Calculated properties

Pb-alloyed SrTiO₃ perovskite with 4 Pb on the Sr sublattice per 8 formula units, monodomain at 0 K and constant strain, one unstressed quasi-random configuration, SG P42mc, pseudocubic lattice parameters a ≤ b ≤ c
functional: LDA
remark: the same calculation in r2SCAN+rVV10 missed its lab check; the cell is polar, so this may be a frozen ferroelectric's response; omits the quantum motion that keeps real SrTiO3 non-polar
average static dielectric constant: 195
static dielectric constant ε_0 in the a direction: 261
static relative permittivity along the b axis: 261
zero-frequency relative permittivity for E ∥ c: 63.1